bare (100)-oriented germanium surface with asymmetric dimers in a primitive (2×2) pattern, N atom (in C8H24N4Ta; bonded to 2 C and Ta, and to Ge of the surface) of the adsorbed product of the step Ta(NMe2)5 → Ta(NMe2)4* + NMe2*, at a coverage of 0.78/nm²; HSE06 ΔSCF on r2SCAN+rVV10 geometries (remark: not checked against measurements; the product may have lower forms); N 1s binding energy shift with respect to N bonded to 2 C and Ta in gaseous pentakis(dimethylamido)tantalum, average of 5 such atoms 1.41 eV
bare monoclinic HfO2(-111), N atom (in C6H18N3Sn; bonded to 2 C and Sn) of the adsorbed product of the step Sn(NMe2)4 → Sn(NMe2)3* + NMe2*, coverage 0.76 per nm²; HSE06 ΔSCF on r2SCAN+rVV10 geometries (remark: not checked against measurements; the product may have lower forms); ΔE_B(N 1s) vs. gas-phase Sn[N(CH3)2]4 (N bonded to 2 C and Sn) 0.04 eV